{"formula": "orthorhombic silver bismuth sulfide AgBiS2", "sg": "Pnma", "xc": "r2SCAN+rVV10", "ρ [g cm⁻³]": 6.44, "energy relative to competing phases [meV atom⁻¹]": 38, "cohesive energy E_c [eV/atom]": 3.26, "experimental value": "AgBiS2 (matildite, P-3m1): density 6.9 g/cm³ (measured density)"}
{"formula": "orthorhombic intermetallic Zr3Fe", "sg": "Pnma", "xc": "DFT (PBEsol)", "ρ [g cm⁻³]": 7.07, "energy relative to competing phases [meV atom⁻¹]": 13, "density of states at the Fermi energy [per eV per atom]": 0.98}
{"formula": "monoclinic In2SiO5", "sg": "C2/c", "xc": "r2SCAN+rVV10", "ρ [g cm⁻³]": 5.67, "energy relative to competing phases [meV atom⁻¹]": 19, "cohesive energy E_c [eV/atom]": 5.38}
{"formula": "monoclinic SnCd8Mg7Si16P32", "sg": "P2", "case": "NM calculation", "xc": "r2SCANh", "ρ [g cm⁻³]": 3.24}
{"formula": "orthorhombic platinum copper boride Pt2CuB", "sg": "Cmcm", "xc": "DFT (r2SCAN)", "ρ [g cm⁻³]": 15.55, "energy relative to competing phases [meV atom⁻¹]": -13, "cohesive energy E_c [eV/atom]": 5.60, "density of states at the Fermi energy [per eV per atom]": 0.25}
{"formula": "Dy6PtCl10", "sg": "P-1", "xc": "r2SCAN+rVV10", "ρ [g cm⁻³]": 5.50, "energy relative to competing phases [meV atom⁻¹]": 19}
{"formula": "monoclinic Au3Ge2P4", "sg": "C2/c", "xc": "DFT (r2SCAN)", "ρ [g cm⁻³]": 8.08, "cohesive energy E_c [eV/atom]": 3.64, "density of states at the Fermi energy [per eV per atom]": 0.178}
{"formula": "tetragonal copper titanium nitride CuTi35N36", "sg": "P4/mmm", "xc": "DFT (r2SCAN)", "ρ [g cm⁻³]": 5.46, "energy relative to competing phases [meV atom⁻¹]": 20, "cohesive energy E_c [eV/atom]": 6.60, "density of states at the Fermi energy [per eV per atom]": 0.39}